Calculations on Ba1 Ca1 O2 (P4/mmm) with RPA@r2SCAN (remark: doubtful: the cell and its end members may not have kept one structure) yield an E_mix (ref. BaO and CaO, both Fm-3m) of 198.9 meV atom⁻¹. Calculations on Ba1 Ca3 O4 (Pm-3m) with rigid-ion Morse (force field) (remark: doubtful: the cell and its end members may not have kept one structure) yield an E_mix (ref. BaO and CaO, both Fm-3m) of 162.1 meV atom⁻¹.